Within r2SCAN, Cu1 Ga1 Mg1 in Cmcm, no. 63 is found to have a calculated VBM–CBM gap of 0.0 eV.
Within r2SCAN, K3 P1 in P63/mmc, no. 194 is found to have an optical dielectric constant calculated with r2SCAN of 5.77.
Within r2SCAN, Cr1 O4 Ti1 in Pmn21, no. 31 is found to have a cell volume per atom of 10 Å3/atom.
Within r2SCAN+rVV10, 2H-WTe2 in P63/mmc is found to have a formation energy per atom of -0.1 eV/atom. Experimentally, WTe2 (Pmn21) has a formation enthalpy of -38 kJ/mol, or -0.131 eV/atom (single crystal, 298.15 K, fluorine combustion calorimetry).
Within r2SCAN+rVV10, Cl10 Fe2 Hf1 in C2/m, no. 12 is found to have a formation energy per atom of -1.5 eV/atom.
Be1 F2 in I-4m2, no. 119 was studied in r2SCAN, where its volumetric mass density equals 1.93 g/cm³ and its cohesive energy E_c equals 5.34 eV/atom. When Be1 F2 (amorphous) is measured, the density is 1.986 g/cm³ (298 K). When Be1 F2 (phase not stated) is measured, the cohesive energy is 5.13 eV per atom (heats of formation).
cubic perovskite CsYbF3 was studied in PBEsol, where its Hubbard-I f-to-conduction-band excitation energy equals 3.2 eV.
Fe2 Mn1 O6 Tc1 in R3, no. 146 was studied in r2SCAN+U, where its max. atomic moment equals 4.04 μ_B and its spontaneous magnetization equals 0.22 T.
Within r2SCAN, V2SbO6 in P42/mnm is found to have a formation energy per atom of -2.3 eV/atom.
Tl2HgSnS4 in I-42m was studied in HSE06, where its calculated VBM–CBM gap equals 1.6 eV.
Co2 Mn1 Sc1 in P4/mmm, no. 123 was studied in r2SCAN, where its volumetric mass density equals 6.77 g/cm³, its cohesive energy E_c equals 4.31 eV/atom and its D(E_F) equals 0.54 per eV per atom.
Within r2SCAN, the (110) La3 Tl1 surface in Pm-3m, no. 221 is found to have an E_surf of 0.9 J/m².
Within PBE, GdMgCu2 in Fm-3m is found to have a shear modulus G of 15 GPa and a modulus of elasticity of 42 GPa.
Ba1 Pt4 Se6 in C2/m, no. 12 was studied in HSE06, where its calculated VBM–CBM gap equals 0.9 eV.
Cd1 F5 Ni1 in C2/c, no. 15 was studied in r2SCAN+U, where its max. atomic moment equals 0.93 μ_B, its spontaneous magnetization equals 0.00 T and its E(lowest non-FM order) − E(FM) equals -34 meV per magnetic atom.
TiNbGa2 in I4/mmm was studied in r2SCAN, where its net spin moment equals 0.0 μB per atom.
RbTlTe2 in I4/mcm was studied in HSE06, where its calculated VBM–CBM gap equals 0.9 eV.
Within r2SCAN, Ba7 Co2 O10 in Cmce, no. 64 is found to have a volumetric mass density of 5.99 g/cm³, a formation energy ΔE_cp relative to the most competing phases of 18 meV/atom and a cohesive energy E_c of 5.18 eV/atom.
Within r2SCAN, Hg1 Sr1 Tl1 in P63mc, no. 186 is found to have a cell volume per atom of 30 Å3/atom.
Ca3 Cl3 Sb1 in Pm-3m, no. 221 was studied in G0W0 from HSE06, where its lowest direct HSE06+G0W0 bandgap equals 3.99 eV and its difference between the lowest direct and fundamental band gaps (E_dir − E_g) from G₀W₀ on top of HSE06 equals 0.00 eV.
Co1 Mn1 Sn1 in P63/mmc, no. 194 was studied in PBE, where its volumetric mass density equals 8.69 g/cm³, its formation energy ΔE_cp relative to the most competing phases equals 118 meV/atom, its cohesive energy E_c equals 3.97 eV/atom and its D(E_F) equals 0.93 per eV per atom. Experiment gives it a density of 9.17 g/cm³ (Ni2In type, 295 K, X-ray density, X-ray powder diffraction).
Within PBE, Al1 Cr1 Li2 S4 in R-3m, no. 166 is found to have a volumetric mass density of 2.89 g/cm³ and a cohesive energy E_c of 4.00 eV/atom.
Within r2SCAN, O7 Ti1 V2 in C2/m, no. 12 is found to have a net spin moment of 0.0 μB per atom.
Within r2SCAN+U, La1 O6 Sc2 U1 in Pmc21, no. 26 is found to have a volumetric mass density of 7.06 g/cm³ and a formation energy ΔE_cp relative to the most competing phases of 23 meV/atom.
Co4 Si1 Sn1 Ti2 in R-3m, no. 166 (transition: Curie) was studied in PBE force theorem, Monte Carlo, where its magnetic ordering temperature T_C (force theorem) equals 358 K.
Within r2SCAN, La4Ag4O9 in Cm is found to have a net spin moment of 0.0 μB per atom.
Within optB86b-vdW, I3 In1 in C2/m, no. 12 is found to have a cell volume per atom of 47 Å3/atom.
Bi2 Cs1 Cu1 S4 in C2/m, no. 12 was studied in r2SCAN+rVV10, where its volumetric mass density equals 5.85 g/cm³ and its cohesive energy E_c equals 3.40 eV/atom.
Cl3 Cr2 O3 in Cc, no. 9 was studied in r2SCAN+rVV10, where its max. atomic moment equals 2.29 μ_B, its spontaneous magnetization equals 0.00 T and its E(lowest non-FM order) − E(FM) equals -6 meV per magnetic atom.
BaF2 in P-6 was studied in HSE06, where its formation energy per atom equals -4.0 eV/atom. When BaF2 (Fm-3m) is measured, the formation enthalpy is -1207.1 kJ/mol (298 K).
ScMoI2Br4 in Pmma was studied in r2SCAN+rVV10, where its net spin moment equals 0.0 μB per atom.
Within PBE, Rh2 Sc1 Si1 in Pnma, no. 62 is found to have a formation energy per atom of -1.0 eV/atom.